Simulation summary

Task: estimate the HSE06 result for Ca5As7P (Cm) (remark: doubtful: it includes the strain energy of another functional's geometry).
Answer: excess enthalpy over a mechanical mixture of C2/m Ca5P8 and C2/m Ca5As8 -9.369 meV per atom